Computed values

DD-PBE0 on HSE06 geometries run on baddeleyite-type HfO2, W replacing Hf, charge 0, spin 1, about C1 symmetry, nucleus: O with 1 W at 2.13 Å and 3 Hf at 2.14 to 2.25 Å, 2.13 Å from the atom with the most spin finished: isotropic ¹⁷O hyperfine coupling a = -0.36 MHz, axial ¹⁷O hyperfine coupling b (A∥ = a + 2b) = -2.62 MHz, quadrupole coupling eQVzz/h of ¹⁷O = -1.94 MHz, net spin on the atom (in its Voronoi cell) = 0.058 electrons
PBE0-D3(BJ)/SMD//B3LYP-D4 run on aqueous cleavage of the Si-O bond of SiF2-O in the ring SiF2O(SiH2O)3 (a cluster model of SiO2) by HF with H3O⁺, 3 extra explicit H2O, [preassociated etchant] = 1 M, associative mechanism (remark: this method missed its lab check; in ωB97M-V/SMD it lies below a neighboring minimum, so is no barrier from that side) finished: Gibbs energy of the second transition state relative to the separated reactants (H transfer, 25 °C) = 50.1 kJ/mol, Gibbs energy of the third transition state relative to the separated reactants (Si-O breaks, 25 °C) = 52.7 kJ/mol
HSE06 at r2SCAN's lattice run on α-quartz SiO2 [P3_221], O monovacancy paired with C replacing Si, charge +2, C1 symmetry, local vibrational mode: the 2nd highest of 2 found about its light atoms (remark: its lab check passed, but had no case like this; further local modes may be missing) finished: harmonic wavenumber = 1534 cm-1
r2SCAN+rVV10 run on Si(100)-(2×1):H with one H per dimer atom, etch step F2(g) → F (on a further Si and a further Si) + F (on the site's neighbour Si), with the surface's Si-Si parted (the first reaction of F2 near the Si-Si back bond of (*Si)2(*SiH)SiH; biaxially strained by +2%), A_cell = 1.23 nm² (remark: this method missed its lab check on barriers; another bond may react more easily; no saddle was found) finished: activation barrier (from the start of the path) = 0.00 eV
DD-PBE0 run on interstitial H in amorphous In-Ga-Zn oxide (In:Ga:Zn = 3:1:1), 168-atom sample no. 8, Fermi level at the conduction band minimum, against ½H2 (remark: a learned potential made the glass; not checked against measurements) finished: formation energy at the most stable site (charge +1) = -1.23 eV, formation energy at the most stable site (charge -1, counting only the hydride at -1) = 0.78 eV, formation energy at the most stable site (charge -1, as a hydroxyl beside two trapped electrons) = 0.00 eV
HSE06 on r2SCAN geometries run on amorphous In-Ga-Zn oxide (In:Ga:Zn = 2:2:1), O atom (bonded to 2 In and 2 Ga at 2.09 to 2.25 Å), defect-free, quenched sample 7 (remark: such values missed their lab check; a learned potential made the glass) finished: quadrupole coupling C_Q of ¹⁷O = 3.15 MHz
PBE0-D3(BJ) on r2SCAN+rVV10 geometries run on SiOₓ glass (x = 1.5, simulated as Si44O66), reaction Si-Si + NH3 → Si-NH2 + H-Si of one molecule with one Si-Si bond, one typical bond, r = 2.33 Å, attacked Si with CN_O = 3 and CN_Si = 1, leaving Si with CN_O = 1 and CN_Si = 3, leaving-atom angles to the bond 104°/108°/114° (remark: barely checked against measurements; the glass is a bond-switching model; other bonds change too; probably about 0.2 eV too low, to judge by coupled cluster on molecules; the highest of 2 saddles) finished: transition-state energy (relative to the free gas and the empty glass) = 2.58 eV
DFT-PBEsol run on GaN, layered hexagonal, buckling suppressed by constraint, cation-site dopants Li (8.33%) and Nb (8.33%), fully relaxed, single Ga40Li4Nb4N48 SQS (remark: not checked against measurements) finished: energy relative to the wurtzite phase = 247.5 meV per formula unit
r2SCAN+rVV10//rev-vdW-DF2 run on reaction MoF5* + SiCl3* → MoF4* + SiCl3F* on Si-terminated hexagonal MoSi2(10-11) (remark: the same calculation in rev-vdW-DF2 missed its lab check; the surface itself rearranges; further bonds break past the saddle) finished: activation barrier from the separately adsorbed reactants = 1.62 eV
harmonic transition-state theory on r2SCAN+rVV10//rev-vdW-DF2 run on dissociation of adsorbed Al(CH3)3Cl into adsorbed Al(CH3)3 and Cl on the Al/Sc-terminated Al3Sc(111) surface (remark: the same calculation in rev-vdW-DF2 missed its lab check on barriers; an adsorbate has partly split; the path may rise further; only an estimate, as no saddle converged) finished: log10 of the forward rate constant in s⁻¹ (200 °C) = 10.7, log10 of the forward rate constant in s⁻¹ (300 °C) = 10.9, log10 of the forward rate constant in s⁻¹ (400 °C) = 11.0
harmonic transition-state theory on RPBE//rev-vdW-DF2 run on dissociation of adsorbed CHNH into CNH* and H* on Al-terminated Al3Ta(110) finished: log10 of the forward rate constant in s⁻¹ (200 °C) = -3.7, log10 of the forward rate constant in s⁻¹ (300 °C) = -0.8, log10 of the forward rate constant in s⁻¹ (400 °C) = 1.3, log10 of the backward rate constant in s⁻¹ (300 °C, per site at unit coverages) = 8.2
RPBE//r2SCAN+rVV10 run on F/Ru(0001) with 23.8 F atoms nm⁻² adsorbed on the originally clean surface, reaction 1/2 F2(g) → F(surface), 0.76 nm² slab cell (remark: r2SCAN+rVV10 missed its lab check; a rebuilt layer, which a real surface needn't reach) finished: mean reaction energy (from zero up to this coverage) = -2.14 eV, mean reaction energy (from 15.9 per nm² up to this coverage) = -1.99 eV
r2SCAN+rVV10 run on Al2O3 (amorphous), reaction Al-O + HBr → Al-Br + H-O of one molecule with one Al-O bond, one bond chosen for a low-lying TS, d(Al–O) = 1.77 Å, ∠Al–O–Al = 91° and 138° from this bond, 4 O on the attacked Al, 3 Al on the leaving O (remark: this method missed its lab check on reaction energies; a learned potential made the glass; other bonds change too; the search is unsure in glasses with a metal; the molecule falls apart with no barrier; the attacked bond doesn't fully break) finished: free energy of reaction (each gas at 1 bar, 25 °C) = 0.80 eV, free energy of reaction (each gas at 1 bar, 400 °C) = 1.41 eV, free energy of reaction (each gas at 1 bar, 900 °C) = 2.19 eV
LC-ωPBE-D3(BJ)/SMD//B3LYP-D4 with no outer waters run on aqueous conversion of [Ru(HO2)2(OH)2(H2O)2] (octahedral, triplet, ligand bound by 2 O, protonated at O ×2) to [Ru(HO2)2(OH)2(H2O)2] (octahedral, singlet, ligand bound by 2 O, protonated at O ×2), ligand, in any protonation state: peroxide (remark: not checked against measurements) finished: standard Gibbs energy change at 25 °C = 21.9 kJ/mol
CCSD(T)//PBE0-D3(BJ) run on gas-phase reaction CH3CH(CH3)NC(CH3)NC(CH3)CH3 → CH3C(CH3)NC(CH3)NH + CH3CHCH2 (remark: not checked against measurements) finished: reaction enthalpy at 298 K = 81.8 kJ/mol
ωB97M-V//ωB97X-D3(BJ) run on gaseous RhCp(C2H4), name: (cyclopentadienyl)(ethylene)rhodium finished: Rh 4d share of the orbital emptied by vertical ionization = 49 %, C 2p share of the orbital emptied by vertical ionization = 48 %, root-mean-square radius of the orbital emptied by vertical ionization = 1.8 Å
PBEsol ΔSCF on r2SCAN+rVV10 geometries run on β-Si3N4(0001) with 6.0 NH2 and 6.0 NH per nm², Cl atom (bonded to Si; one of 2 alike) of intact adsorbed SiCl4, coverage 0.67 per nm² (remark: not checked against measurements) finished: core-level Cl 2p3/2 binding-energy shift (relative to Cl bonded to Si in gaseous SiCl4) = -3.11 eV
r2SCAN with semicore states run on a-InGaZnO (In:Ga:Zn = 4:2:3), O atom (bonded to 3 In and 1 Zn at 2.06 to 2.18 Å), undefected host, quenched structure no. 6 (remark: such values missed their lab check; a learned potential made the glass) finished: quadrupole coupling C_Q of ¹⁷O = -3.05 MHz
PBEsol ΔSCF on r2SCAN geometries run on monoclinic ZrO2 [P2_1/c], Ge replacing Zr, charge -2, atom: O with 3 Zr at 2.10 to 2.16 Å and 1 Ge at 2.70 Å, 2.7 Å from the defect (remark: such values missed their lab check) finished: core-level O 1s binding-energy shift (relative to the same site in the perfect crystal) = -0.86 eV, core-level O 1s binding-energy shift (relative to the mean over O's sites in the perfect crystal) = -0.64 eV
scalar-relativistic ωB97M-V run on isolated neutral P–K atom pair, head-on impact, CM-frame energies, lowest electronic state obtained (remark: not checked against measurements) finished: distance of closest approach (at 1000 eV) = 0.4373 Å, distance of closest approach (at 3000 eV) = 0.2762 Å
hybrid DFT (HSE06) run on H interstitial in amorphous In-Ga-Zn-O (In:Ga:Zn = 10:1:1) (remark: a learned potential made the glass; not checked against measurements; the RPA puts such levels lower in energy) finished: standard deviation over sites of the transition level (+1/-1, counting only the hydride at -1) = 0.19 eV
r2SCAN+rVV10 run on atomic N adsorbed on fluorinated bixbyite Y2O3(111), with 3.1 bridging F per nm², coverage of 0.52 nm⁻² (remark: a bond of the surface opens) finished: shortest bond from adsorbate N to surface Y = 2.29 Å, shortest bond from adsorbate N to surface O = 1.34 Å
RPBE//rev-vdW-DF2 run on iodine transfer from adsorbed SiClI to the Si-terminated TiSi(210) surface (b < c < a setting) to form adsorbed SiCl (remark: not checked against measurements) finished: reaction energy (each species adsorbed separately) = 0.14 eV
RPBE on r2SCAN geometries run on Rh interstitial in a-W39Si23N38, starting positions at the largest voids, after relaxation, mean over sites (remark: the same calculation in r2SCAN missed its lab check; a learned potential made the glass; the glass settled further at some sites; single hops understate the barrier to diffusion) finished: barrier of the easiest single hop = 1.40 eV, solution energy at the easiest hop's saddle (against bulk Rh) = 1.34 eV
r2SCAN with HSE06 band edges run on diamond-cubic Ge [Fd-3m], substitutional Ni dopant (remark: a further charge may be stable; a charge may not be stable; this method missed its lab check) finished: lowest stable charge = -2 e
RPBE//rev-vdW-DF2 run on NbF5(g) + 5/3 SiH3CH3(g) = Nb(s) + 5/3 SiF3CH3(g) + 5/2 H2(g) (remark: this method missed its lab check, putting depositions too far uphill) finished: electronic reaction energy = -1.52 eV, reaction free energy with each gas at 1 bar (200 °C) = -2.21 eV, reaction free energy with each gas at 1 bar (300 °C) = -2.34 eV, reaction free energy with each gas at 1 bar (400 °C) = -2.48 eV
r2SCAN+rVV10 run on wz-GaN:Mg,Ti with 16.7% Mg and 16.7% Ti as percentages of all cation sites, unstressed, one Ga32Mg8Ti8N48 SQS, uniform polarity inversion across the flat-layer hexagonal state finished: volume per cation site (at the transition state) = 22.28 Å³, c/a ratio (at the transition state) = 1.332, calculated band gap (at the transition state) = 1.23 eV
r2SCAN+rVV10//rev-vdW-DF2 run on reaction Ti(CH3)2Cp2* → Ti(cyclo[CCHCHCHCH])(CH3)2(Cp)* + H* on Al-terminated Al3Ti(110) (remark: this method puts whole depositions too far uphill) finished: reaction energy (each species adsorbed separately) = 0.03 eV
DFT-PBEsol run on zincblende AlN with 16.7% Gd cation substitution, fully relaxed, single Al40Gd8N48 SQS (remark: not checked against measurements) finished: energy relative to the wurtzite phase = 69.5 meV per formula unit
transition-state theory on rev-vdW-DF2//r2SCAN+rVV10 run on clean W(110), reaction Hf(NMe2)4 → Hf(NMe2)3* + NMe2* (Hf(NMe2)4 = tetrakis(dimethylamido)hafnium) at a full inhibitor layer of benzenethiol (bound by PhSH → C6H5* + S* + ½ H2; 2.0 per nm²), cell footprint 1.48 nm², gas pressure set to 10 Pa (remark: not checked against measurements; the inhibitors move aside, over an unknown barrier; the product can fall back, so it assumes a further step that takes 1 s; with estimated vibrations) finished: log10 of the net rate per site in s⁻¹, ignoring competing reactions (150 °C) = -13.6, log10 of the net rate per site in s⁻¹, ignoring competing reactions (250 °C) = -12.7, log10 of the net rate per site in s⁻¹, ignoring competing reactions (350 °C) = -13.7
HISS + transition-state theory with a kT/h prefactor run on •N≡Si2Ga center near the Si3N4 interface with polar GaN surfaces, 1.3 Å into the amorphous Si3N4 from interface 1, the Ga face, (0001), of GaN against Si3N4, total charge +1, reaction: N-H + H on an anion → bare N + H2 (remark: one path at one site in one model; the bonds that change differ from those named; more than one step, with one saddle converged; a lower spin state wasn't relaxed; no saddle lies above both ends; not checked against measurements) finished: log10 of the zero-point-corrected forward rate per second (at 125 °C) = -59.0, log10 of the zero-point-corrected forward rate per second (at 400 °C) = -29.4
r2SCAN on HSE06 geometries run on wurtzite GaN [P6_3mc], Ga monovacancy paired with Ge replacing Ga, charge +1, spin 3/2, about C1 symmetry, nucleus: Ga with 4 N at 1.93 to 1.94 Å, 1.94 Å from the atom with the most spin (remark: the ground state is unsure; the isotropic part lacks core polarization; in a test radical the isotropic part was over 25% off the all-electron value) finished: isotropic ⁶⁹Ga hyperfine coupling a = -34.7 MHz, axial ⁶⁹Ga hyperfine coupling b (A∥ = a + 2b) = 1.02 MHz